According to MACE-MPA-0+D3(BJ) (machine-learned potential), orthorhombic Br2LuS2Sc (Pmm2, #25) (remark: without LO-TO splitting) has a highest-frequency Γ mode without LO–TO splitting of 329 cm-1.
At the HSE06 hybrid DFT level, a (110) thin film of CrIr4 (around 8 Å thick, {210} surface in the parent cubic setting) shows a magnetization M of 0.7 μ_B/atom.
According to DFT (PBEsol), Cs2SrSn2Se4 (C2/m) has a G_H of 10.48 GPa, an E_VRH of 27.12 GPa, a ν_VRH of 0.293, a speed of sound (longitudinal, polycrystalline) of 2.695 km/s and a polycrystalline transverse sound velocity of 1.457 km/s.
According to BEEF-vdW, the (010) surface of MgZn3SeTe3 (Cm) (8.5 Å film) (remark: doubtful: it includes the strain energy of another functional's geometry) has a surface energy γ of 0.3 J/m².
According to r2SCAN meta-GGA, a (010) thin film of Al2GaHf3NiPd2 (~12 Å thick ({10-10} of the parent hexagonal lattice), outermost Pd replaced by Cu) has a WF of 4.0 eV.
At the r²SCAN+SOC level, La substituting for Ba in BaIrGa6 (P4/mmm) (1 in 4) shows a ΔE_sub of -0.8 eV.
At the r²SCAN+SOC level, a sheet of SnSbTe3 (P21/m) (2 layers) shows a D(E) averaged from about 0.2 eV below to about 0.2 eV above E_F of 0.475 states/eV per atom.
According to r2SCAN meta-GGA, rhombohedral HgLaPd3Rh (R3m, #160) has a D_calc of 11.37 g/cm³, an average distance from each atom to its closest neighbor of 2.839 Å, an a of 5.381 Å, a c-axis length of 13.31 Å, an average bond length from Pd to its 6 closest atoms of 2.696 Å and an average bond length from Rh to its 6 closest atoms of 2.708 Å.
According to DFT (PBEsol), the (010) surface plane of monoclinic IrN2 (P2_1/c, #14) (t_film = 4.9 Å) has a WF of 5.7 eV.
At the MACE-MPA-0 (machine-learned potential) level, the P_C defect (next to 5 Hf and 1 Zr) in tetragonal C2Hf3N2Zr (P4mm, #99) (1 out of 8) shows a ΔE_sub of 1.1 eV.
At the PBE0-1/3 level, the v_S× defect in hexagonal InMo3S3 (P6_3/m, #176) (supercell size: 28 atoms) (remark: doubtful: the k-mesh, or the interpolation on it, may be too coarse) shows a calculated largest energy gap near the Fermi level of 1.163 eV and a calculated energy gap between occupied and unoccupied states of 1.163 eV.
According to SevenNet-0 (machine-learned potential), the Mg_Pd defect in pyrite-type PdSe2 (1 out of 8) has a ΔE_sub of -1.6 eV.